First-principles data

With r2SCAN+rVV10, we obtain for triclinic In2TeO5 in P-1, no. 2 a density of 6.71 g/cm³, an energy relative to the most stable decomposition products of 124 meV per atom and an atomisation energy per atom of 4.27 eV/atom.